Simulation summary

Within transition-state theory on CCSD(T)//PBE0-D3(BJ), the gas-phase reaction AlH2(NEt2) → AlH + HNEt2 (remark: not checked against measurements) is found to have a log10 of the HPL rate constant k∞ in s⁻¹ at 200 °C of -16.8, a log10 of the HPL rate constant k∞ in s⁻¹ at 300 °C of -11.5 and a log10 of the HPL rate constant k∞ in s⁻¹ at 400 °C of -7.8.
Within transition-state theory on ωB97M-V//PBE0-D3(BJ), the gas-phase reaction WO2HF → WO2 + HF (remark: not checked against measurements; the saddle lies below the separated products; spin-contaminated; the program warned about an electronic state) is found to have a log10 of the HPL rate constant k∞ in s⁻¹ at 200 °C of -24.2, a log10 of the HPL rate constant k∞ in s⁻¹ at 300 °C of -17.1 and a log10 of the HPL rate constant k∞ in s⁻¹ at 400 °C of -12.0.
the gas-phase reaction SbH2(tBu) → SbH + isobutane was studied in transition-state theory on ωB97M(2)//PBE0-D3(BJ) (remark: not checked against measurements; the products need a change of spin), where its log10 of the HPL rate constant k∞ in s⁻¹ at 200 °C equals -6.5, its log10 of the HPL rate constant k∞ in s⁻¹ at 300 °C equals -3.0 and its log10 of the HPL rate constant k∞ in s⁻¹ at 400 °C equals -0.5.
the gas-phase reaction Te(NiPr2)2 → Te(NHiPr)(NiPr2) + propene was studied in transition-state theory on ωB97M(2)//PBE0-D3(BJ) (remark: not checked against measurements), where its log10 of the HPL rate constant k∞ in s⁻¹ at 200 °C equals -16.6, its log10 of the HPL rate constant k∞ in s⁻¹ at 300 °C equals -11.4 and its log10 of the HPL rate constant k∞ in s⁻¹ at 400 °C equals -7.7.
Within transition-state theory on r2SCAN-D4//PBE0-D3(BJ), the gas-phase reaction Si(nBu)F3 → SiHF3 + C4H8 (C4H8: 1-butene) (remark: not checked against measurements) is found to have a log10 of the HPL rate constant k∞ in s⁻¹ at 200 °C of -21.3, a log10 of the HPL rate constant k∞ in s⁻¹ at 300 °C of -15.2 and a log10 of the HPL rate constant k∞ in s⁻¹ at 400 °C of -11.0.
the gas-phase reaction Si(NMe2)3(OtBu) → Si(NMe2)3(OH) + Me2C=CH2 was studied in transition-state theory on PBE0-D3(BJ) (remark: not checked against measurements), where its log10 of the HPL rate constant k∞ in s⁻¹ at 200 °C equals -11.6, its log10 of the HPL rate constant k∞ in s⁻¹ at 300 °C equals -7.1 and its log10 of the HPL rate constant k∞ in s⁻¹ at 400 °C equals -3.9.
Within transition-state theory on ωB97M(2)//PBE0-D3(BJ), the gas-phase reaction TaF4(OtBu) → TaF4(OH) + Me2C=CH2 (remark: not checked against measurements) is found to have a log10 of the HPL rate constant k∞ in s⁻¹ at 200 °C of -2.2, a log10 of the HPL rate constant k∞ in s⁻¹ at 300 °C of 0.7 and a log10 of the HPL rate constant k∞ in s⁻¹ at 400 °C of 2.7.
Within transition-state theory on CCSD(T)//PBE0-D3(BJ), the gas-phase reaction ZrCl3(OMe) → ZrHCl3 + HCHO (remark: not checked against measurements; the saddle lies below the separated products) is found to have a log10 of the HPL rate constant k∞ in s⁻¹ at 200 °C of -14.2, a log10 of the HPL rate constant k∞ in s⁻¹ at 300 °C of -9.3 and a log10 of the HPL rate constant k∞ in s⁻¹ at 400 °C of -5.8.
the gas-phase reaction TiCl3(StBu) → TiCl3(SH) + Me2C=CH2 was studied in transition-state theory on ωB97M(2)//ωB97M-V (remark: not checked against measurements; a lower saddle may have been missed), where its log10 of the HPL rate constant k∞ in s⁻¹ at 200 °C equals -2.5, its log10 of the HPL rate constant k∞ in s⁻¹ at 300 °C equals 0.4 and its log10 of the HPL rate constant k∞ in s⁻¹ at 400 °C equals 2.4.
Within transition-state theory on PBE0-D3(BJ), the gas-phase reaction SeH(NEt2) → Se + HNEt2 (remark: not checked against measurements; the products need a change of spin) is found to have a log10 of the HPL rate constant k∞ in s⁻¹ at 200 °C of -1.4, a log10 of the HPL rate constant k∞ in s⁻¹ at 300 °C of 1.2 and a log10 of the HPL rate constant k∞ in s⁻¹ at 400 °C of 3.0.
Within transition-state theory on PBE0-D3(BJ), the gas-phase reaction AlMe2(StBu) → AlMe2(SH) + Me2C=CH2 (remark: not checked against measurements) is found to have a log10 of the HPL rate constant k∞ in s⁻¹ at 200 °C of -9.9, a log10 of the HPL rate constant k∞ in s⁻¹ at 300 °C of -5.6 and a log10 of the HPL rate constant k∞ in s⁻¹ at 400 °C of -2.7.
Within transition-state theory on CCSD(T)//PBE0-D3(BJ), the gas-phase reaction AsH2Cl → AsH + HCl (remark: not checked against measurements; the products need a change of spin) is found to have a log10 of the HPL rate constant k∞ in s⁻¹ at 200 °C of -11.8, a log10 of the HPL rate constant k∞ in s⁻¹ at 300 °C of -7.3 and a log10 of the HPL rate constant k∞ in s⁻¹ at 400 °C of -4.1.